GFN1-xTB (tight binding) run on Ga4BAs5 in R3m, #160, uniaxial strain ε = +1% along [11-20] finished: volume = 21.9 Å³/atom
DFT-HSE06 run on ZnRb2GeSe4 in I-42m, #121, -3% biaxial strain parallel to (100) finished: calculated smallest direct gap = 3.075 eV
DFT-r2SCAN run on Sr2PtPd3 in R-3m finished: density of states within about 0.2 eV of the Fermi level = 0.451 states/eV per atom
DFT-r2SCAN run on BeCdSSe in Pmn2_1, #31 finished: lattice constant a = 3.852 Å, lattice constant b = 6.859 Å, lattice constant c = 6.320 Å, density = 4.623 g/cm³, mean distance to the nearest neighbour = 2.239 Å, shortest distance from Be to its first shell of neighbours = 2.071 Å
PET-OMat-S (machine-learned potential) run on MoTiN in P4/mmm, #123 finished: elastic constant C44 = 76.38 GPa, Poisson's ratio (Hill average) = 0.348, longitudinal speed of sound in a polycrystal = 7.005 km/s, transverse speed of sound in a polycrystal = 3.378 km/s, elastic Debye temperature = 492.4 K
r2SCAN+D3(BJ) run on As3PTe6 in Cm finished: calculated band gap = 0.40 eV
DFT-r2SCAN run on LuKTe2 in R-3m, #166 finished: hole mass (harmonic mean over directions) = 0.333 m_e
DFT-r2SCAN run on In6PAs5 in C222, #21 (remark: doubtful: the gap is so narrow that the bands may be inverted) finished: electron effective mass = 0.02 m_e
DFT (LDA) run on ordered ZnGa1.5Al0.5O4 in R-3m, #166 finished: calculated band gap = 2.87 eV
MACE-MPA-0 (machine-learned potential) run on ordered Na0.5Li0.5InO2 in I-4, #82 (remark: doubtful: the cell and its end members may not have kept one structure) finished: energy of mixing from NaInO2 and LiInO2 in the I-42d structure = 15.18 meV/atom
WC run on GaCuY2 in Fm-3m, #225 (remark: doubtful: it includes the strain energy of another functional's geometry) finished: formation energy = -0.44 eV/atom
DFT-PBEsol run on Pd2P4SO11 in P2 (remark: doubtful: the cell and its end members may not have kept one structure) finished: energy of mixing from PdP2O6 and PdP2S6 in the Pmna structure = 49.17 meV/atom
r2SCAN0 run on SnIn2ZnO6 in R3, #146, uniaxial strain ε = -2.4% along [0001] finished: calculated smallest direct gap = 4.163 eV
PET-OMAD-S (machine-learned potential) run on InAg2Sr in F-43m, #216 (remark: without LO-TO splitting) finished: highest zone-center phonon = 158 cm-1
DFT-r2SCAN run on W6Ti in R-3m, #166 finished: volume = 15.8 Å³/atom
r2SCAN+rVV10 run on Al2Co3Ge2 in Immm, #71, constrained to the Co3Ga2Ge2 lattice finished: density of states within about 0.2 eV of the Fermi level = 0.426 states/eV per atom
r2SCAN+D3(BJ) run on HfSnSSe3 in P3m1, #156 finished: electron effective mass = 0.41 m_e
DFT-PBEsol run on lithium indium oxide in P3m1, #156 finished: shear modulus (Hill average) = 40.14 GPa, Young's modulus (Hill average) = 106.8 GPa, elastic constant C11 = 211.3 GPa, elastic constant C12 = 86.57 GPa, elastic constant C13 = 50.31 GPa
r2SCAN+SOC run on ZnPt3V2 in P4/mmm, #123, uniaxial strain ε = +1.5% along [001] finished: volume = 14.1 Å³/atom
OFR2 run on PdY2Te in R3m, #160 finished: volume = 26.6 Å³/atom
DFT-r2SCAN run on MoSi2-type AlAu2 in I4/mmm, #139, +1% biaxial strain parallel to (110) finished: lattice constant a = 3.341 Å, lattice constant c = 8.880 Å, density = 14.11 g/cm³, mean distance to the nearest neighbour = 2.714 Å, shortest distance from Al to its first shell of neighbours = 2.714 Å, longest distance from Al to its first shell of neighbours = 3.341 Å
HSE06+D3(BJ) run on Zr3SSe5 in P3m1, at 2 GPa finished: volume = 22.4 Å³/atom
DFT-HSE06 run on MoCs2F5 in P4/mmm, #123, +1.5% (001) biaxial strain, out-of-plane dimension fixed (remark: not the ground state) finished: largest spin moment on one atom = 1.969 μB, energy relative to the unstrained cell = 1.177 meV/atom, mean in-plane stress, positive in tension = 0.502 GPa
DFT-PBEsol run on BiInK2I6 in R-3, #148 (remark: doubtful) finished: mean electronic relative permittivity = 6.683, long-wavelength refractive index (mean over directions) = 2.585
DFT-r2SCAN run on NiAs-type CuSn, sheared by +4.5% between the [0001] and [11-20] axes (remark: without LO-TO splitting) finished: highest zone-center phonon = 229 cm-1
r2SCAN+D3(BJ) run on SiBiTe3 in R-3, #148 (remark: without LO-TO splitting) finished: highest zone-center phonon = 496 cm-1
DFT-PBEsol run on ordered Mg0.5Zn0.5Zr in P4mm, #99 finished: volume = 19.8 Å³/atom
r2SCAN+D3(BJ)-ATM run on HfZn2Si in P4/mmm finished: resistivity times mean free path, ρλ (in the basal plane) = 11.72 10⁻¹⁶ Ω m², resistivity times mean free path, ρλ (along c) = 16.08 10⁻¹⁶ Ω m²
BLYP run on PbSnTl2Br6 in R3, #146 finished: electron effective mass = 0.74 m_e
DD-r2SCANH run on Cs3Au2I in Immm finished: calculated band gap = 4.40 eV
optB88-vdW run on beta-magnesium silver antimonide in P4/nmm, #129, +0.75% biaxial strain parallel to (100) finished: density of states within about 0.2 eV of the Fermi level = 0.150 states/eV per atom, energy relative to the unstrained cell = 0.662 meV/atom, mean in-plane stress, positive in tension = 0.641 GPa
HISS run on CrMn2Mo3V6 in Cmmm, #65 finished: density of states within about 0.4 eV of the Fermi level = 0.526 states/eV per atom, energy of mixing from V2MoCr and V2MoMn in the P4/mmm structure = -4.202 meV/atom